First-principles data

[r2SCAN meta-GGA] monoclinic-phase HfO2 (-111), bare prior to replacing O with 2 Br (0.8 per square nanometre), recoil ejection of HfBr2 from the surface, whole-group outward normal kick of HfBr2 (shared ligands counted), surface bonds 5 Hf-O + 3 Br-Hf, Hf depth 1.98 Å below the highest atom, 1.31 nm² cell at 0 K: mean Bader charge on the bonded O neighbors before the kick = -1.30 e